With DFT-PBEsol, we obtain for Sr3CrN3 (P63/m) a volume per atom of 19 Å³ per atom.

Calculations on Ta₂NbTe₆ (C2/m, #12) with DFT-r2SCAN yield an average DOS within approximately ±0.2 eV of the Fermi level of 0.364 states/eV per atom.

With r2SCAN+D3(BJ)-ATM, we obtain for InGaAsBi (R3m, #160) a volume per atom of 30 Å³ per atom.

With DFT-PBEsol, we obtain for the (110) surface plane of MnFe₂Ni₃ (Pmmm, #47) (6.1 Å thick film) a spin polarization around the Fermi energy of -37.69 % and a maximum atom-resolved spin moment of 3.542 μB.

With DFT (LDA), we obtain for the (010) surface plane of FeB-type titanium monosilicide (5.5 Å thick film) a WF of 4.1 eV.

Calculations on PtCrSb₂ (P3̄m1, #164) with DFT-PBEsol yield a calculated electronic band gap of 0.0 eV.

Calculations on Ru₃Pd (Pm3̄m, #221) with DFT-PBEsol yield a calculated electronic band gap of 0.0 eV.

Calculations on the (001) surface of ZrTi2N3 (Immm) (18.4 Å film) with PET-OMAD-S (machine-learned potential) yield a surface energy of 3.2 J m-2.